PBE+D3(BJ) gives Hf2ZrTiN4Br4 in Fmm2 a mean bond length at the Ti site for 4-fold coordination of 2.020 Å.